DFT results

At the DD-r2SCAN level, interstitial N neighboring Hf-site Nb in monoclinic HfO₂ in P2₁/c (charge-state-specific ground-state geometry) (remark: not checked against measurements) shows a relaxation volume in charge state +2 with the Fermi level at the valence band maximum of -1.2 Å3, a trace of the relaxation volume tensor for q = +2, E_F at the CBM of 1.3 Å3, a dΔE_f/dε for (001) in-plane biaxial strain (positive in tension), q = +2, ε_F = 0 at the VBM of -26 meV/% and a strain derivative of the defect formation energy under uniaxial tension along [100], charge state +2, Fermi level at the VBM of 70 meV/%.

At the hybrid DFT (HSE06) level, S on O's site next to interstitial F in α-quartz SiO2 in P3221 (charge 0, spin 1/2, about C1 symmetry, nucleus: O with 2 Si at 1.61 to 1.62 Å, 2.89 Å from the atom with the most spin) shows a PAW-sphere p spin population of the atom of 0.024 electrons.